DFT results

Task: estimate the r2SCAN with HSE06 band edges result for crystalline AlRe on amorphous HfO2 with 2 O/nm² between them (remark: a learned potential made the glass; doubtful).
Answer: hole barrier 3.959 eV

Task: estimate the r2SCAN+rVV10 result for Cd(0001) on B-ended VB2(0001) (aluminium diboride structure).
Answer: work of separation 1.57 J/m², work of adhesion (at most twice the metal's surface energy) 0.92 J/m², contact angle 0 degrees and spacing 2.45 Å

Task: estimate the r²SCAN result for the ScNi$_2$Ga/β-Ga$_2$O$_3$(001) interface.
Answer: interface energy -0.41 J/m²

Task: estimate the r2SCAN+rVV10 with HSE06 band edges result for an I4$_1$/amd scandium phosphate (110)/P-3m1 BaMg$_2$Bi$_2$(0001) heterostructure.
Answer: valence offset (film less substrate) -5.84 eV and conduction offset (film less substrate) 0.30 eV